Calculated properties

HSE06 predicts that a (010)-oriented film of Be1 Te2 Zn1 (about 8 Å thick ({11-20} on the underlying hexagonal axes)) has an EA of 2.87 eV.
LDA predicts that a neutral vacancy on the mercury sublattice (site 3 of 3) in Cd1 Hg2 Te3 [Pmm2, No. 25] (24-atom cell, from the pure elements) (remark: doubtful: it includes the strain energy of another functional's geometry) has a formation energy of 2.13 eV.
HSE06 gives Au1 Ga3 Y4 [Cm, No. 8] (remark: doubtful: the cell and its end members may not have kept one structure) an alloy formation enthalpy from the Cmcm parent compounds YGa and YAu of 37.77 meV per atom.
HISS predicts that Fe3 Si1 Zr2 [P63/mmc, No. 194] has a net magnetization of 0.87 μB/atom.